Simulation summary

r²SCAN+rVV10 predicts that the ligand transfer F* + TiCl4 → Cl* + TiFCl3, which hands Cl to a top Al atom (originally bonded to 5 F) on α-AlF3(01-12), 5c site (1.92 nm² cell) (remark: not checked against measurements) has an adsorption energy before reaction (negative if bound) of -1.62 eV and a reaction energy to the adsorbed products, referenced to the separated reactants, excluding desorption of -0.53 eV.